The reaction Ru(acac)3 → Ru(acac)2* + acac* (Ru(acac)3 = tris(acetylacetonato)ruthenium) on bare tungsten(110) (1.48 nm² slab cell, gas phase at 10 Pa) was studied in transition-state theory on r2SCAN+rVV10 (remark: this method missed its lab check on sticking probabilities; a higher saddle may lie on the way; a lower path may exist; a structure isn't fully relaxed; crowded by its periodic images; the adsorbed molecule has a nearly broken bond; the product can fall back, so it assumes a further step that takes 1 s), where its log10 of the site-normalised net rate (s⁻¹) at 150 °C, parallel reactions not considered equals -6.7, its log10 of the site-normalised net rate (s⁻¹) at 250 °C, parallel reactions not considered equals -5.0, its log10 of the site-normalised net rate (s⁻¹) at 350 °C, parallel reactions not considered equals -3.8 and its log10 of the site-normalised net rate (s⁻¹) at 450 °C, parallel reactions not considered equals -3.0.